Task: estimate the HSE06 hybrid DFT result for In1 Li1 Pt1 Ti1 [No. 216].
Answer: calculated lowest direct bandgap 1.95 eV

Task: estimate the vdW-DF-cx result for Se2 Te1 Th1 [No. 6].
Answer: calculated band-gap energy 0.63 eV

Task: estimate the HSEsol result for Al1 Cd1 In1 P4 Si1 [No. 7].
Answer: calculated lowest direct bandgap 2.10 eV and volumetric mass density 3.90 g/cm³

Task: estimate the HSE06 hybrid DFT result for As2 Ba2 Cl1 La1 [No. 59].
Answer: V/N 34.1 Å³/atom

Q: What does r²SCAN+U give for O7 Ra2 U2 [No. 74] (temperature: 600)?
A: The r2SCAN+U BTE 4ph share of heat-carrying phonon scattering at T = 600 K is 19.0 % and the mean free path at which the normalized cumulative κ_ph reaches 0.5 at 600 K in r²SCAN+U BTE calculations is 1.5 nm.

Q: What does r2SCAN meta-GGA give for Ni2 Sc1 Si1 [No. 194]?
A: The E_form is -0.75 eV per atom.

Task: estimate the r2SCAN meta-GGA result for Ag1 Ba1 Cu1 [No. 187].
Answer: net magnetization 0.00 μB/atom

Experiment gives Cu1 I1 (marshite, F-43m) a formation enthalpy of -67.8 kJ/mol (298 K).
Q: What does r²SCAN+rVV10 give for Cu1 I1 [No. 12]?
A: The E_form is -0.18 eV per atom.

Q: What does Boltzmann equation in r²SCAN+U give for Cu6 O8 Pb1 [No. 225] (temperature: 300, grain: 50)?
A: The mean fractional linewidth ⟨Γ/ω⟩ at T = 300 K from the r2SCAN+U phonon Boltzmann equation is 1.08 % and the wave-like tunneling fraction of the lattice thermal conductivity at 300 K from the Boltzmann transport equation with r2SCAN+U is 1.80 %.

Q: What does r²SCANh give for O6 Pb1 Ta2 [No. 166] (remark: without LO-TO splitting)?
A: The highest phonon wavenumber at q = 0 (without LO–TO splitting) is 946 1/cm.

Task: estimate the a fit to the RPA's screening (on r²SCAN's bands) result for La1 Lu1 O6 Sc2 [No. 26].
Answer: inverse range of the dielectric screening 1.46 Å⁻¹

Task: estimate the HSE06 hybrid DFT result for MgGa2GeP4 [I-42m].
Answer: highest zone-centre vibrational wavenumber from HSE06, excluding the LO shift 407 1/cm, maximum IR mode intensity calculated with HSE06 932 km/mol per formula unit, total IR intensity per unit volume (HSE06) 16.60 km/mol per Å³ and fraction of the total IR intensity in the strongest line (HSE06) 33 %

Task: estimate the DFT (PBEsol) result for Os4 Sc1 Zr3 [No. 229].
Answer: E_form -0.52 eV per atom

As measured, Ga1 P1 (F-43m) has a shear modulus of 56.5 GPa. As measured, Ga1 P1 (zincblende, F-43m) has a Young's modulus of 142.9 GPa (isotropic polycrystal average).
Task: estimate the r2SCAN meta-GGA result for Ga1 P1 [No. 136].
Answer: shear elastic modulus 41 GPa and Young's modulus (Y) 104 GPa

Q: What does r²SCAN+rVV10 give for Cu2 Na2 S1 Se1 [No. 187]?
A: The V/N is 18.4 Å³/atom.

Task: estimate the HSE06 hybrid DFT result for RbTe2O6 [R-3m] (temperature: 300).
Answer: κ_L along c at 300 K (HSE06, phonon BTE) 1.48 W/(m K)